Simulation summary

PBEsol predicts that neutral Ag on the Hf site in HfPd2Ag (space group P4/mmm, No. 123) (32 atoms per supercell) has a DOS near E_F (about ±0.4 eV) of 0.337 states/eV per atom.

r2SCAN predicts that the neutral Si vacancy in Ti3Si (space group Pm-3n, No. 223) (32 atoms per supercell) has a DOS near E_F (about ±0.4 eV) of 1.343 states/eV per atom.

GFN1-xTB (tight binding) gives a neutral Ge vacancy (site 9 of 14) in SnGe7 (space group Pm) (32-atom cell) (remark: doubtful: a label or description may not fit the structure that was computed) a DOS near E_F (about ±0.4 eV) of 0.244 states/eV per atom.

r2SCAN gives the neutral Mo vacancy (next to 6 Mo and 2 V) in VMo8 (space group I4/mmm, No. 139) (27 atoms per supercell) a DOS near E_F (about ±0.4 eV) of 0.703 states/eV per atom.